First-principles data

NaB3C (Pnma), carriers: electrons by PBEsol, with HSE06's band energies (remark: not converged) => mobility of electrons along the most favourable axis, calculated with full matrix elements 150 cm²/(V s)
cubic BAs, carriers: both by PBEsol, with HSE06's band energies => mobility of electrons along the most favourable axis, calculated with full matrix elements 1600 cm²/(V s), μ(m*_DOS/m0)^(3/2) for electrons 2100 cm²/(V s), electron momentum relaxation time 270 fs, thermopower magnitude at an electron density of 10¹⁸ cm⁻³ from the same model 450 μV K⁻¹, relative contribution of acoustic phonons to the resistivity for conduction electrons, to the nearest 5 per cent 75 %, conduction-band density-of-states mass from the HSE06 band structure 1.18 m₀
Be3P2 (P213), carriers: electrons by PBEsol, with HSE06's band energies => mobility of electrons along the most favourable axis, calculated with full matrix elements 21 cm²/(V s), μ(m*_DOS/m0)^(3/2) for electrons 280 cm²/(V s), electron momentum relaxation time 9 fs, thermopower magnitude at an electron density of 10¹⁸ cm⁻³ from the same model 650 μV K⁻¹, relative contribution of acoustic phonons to the resistivity for conduction electrons, to the nearest 5 per cent 20 %, conduction-band density-of-states mass from the HSE06 band structure 5.60 m₀
CuAu-ordered CuAlSe2, carriers: electrons by PBEsol, with HSE06's band energies => mobility of electrons along the most favourable axis, calculated with full matrix elements 1100 cm²/(V s), ab-plane electron mobility μe for tetragonal, trigonal or hexagonal symmetry 1100 cm²/(V s), mobility of electrons along the unique axis c of a uniaxial crystal 1100 cm²/(V s), μ(m*_DOS/m0)^(3/2) for electrons 82 cm²/(V s), electron momentum relaxation time 120 fs, thermopower magnitude at an electron density of 10¹⁸ cm⁻³ from the same model 230 μV K⁻¹
BaSrZn4P4 (P-3m1), carriers: electrons by PBEsol, with HSE06's band energies => mobility of electrons along the most favourable axis, calculated with full matrix elements 92 cm²/(V s), ab-plane electron mobility μe for tetragonal, trigonal or hexagonal symmetry 92 cm²/(V s), mobility of electrons along the unique axis c of a uniaxial crystal 12 cm²/(V s), μ(m*_DOS/m0)^(3/2) for electrons 120 cm²/(V s), electron momentum relaxation time 18 fs, thermopower magnitude at an electron density of 10¹⁸ cm⁻³ from the same model 500 μV K⁻¹